Task: estimate the GGA-PBEsol result for ordered PbZr0.5Ti0.5O3 (Pmm2) (biaxial ε_∥ = +1.6%, (001) plane) (remark: doubtful).
Answer: hole mass (harmonic mean over directions) 0.538 m_e